low-density amorphous structure of InGaZnO4 at 5.24 grams per cubic centimetre, Ga atom (neighbours O at 1.85, 1.86, 1.86 and 1.94 Å; nearest metal Ga at 3.03 Å; 6.12 Å from the defect) at an O vacancy holding one H (charge 0; as H on metal; the missing O was bonded to 2 Ga and 1 Zn; nearest metals Ga at 1.7 Å, Ga at 1.8 Å, Zn at 3.1 Å, Zn at 3.4 Å and In at 3.8 Å)
functional: DFT (r2SCAN)
remark: a learned potential made the glass; this form is never the stable one in HSE06
s-projected atomic spin population (PAW sphere): 0.002 electrons
p-orbital spin population in the atom's PAW sphere: 0.003 electrons
local d spin magnetization in the PAW sphere: 0.001 electrons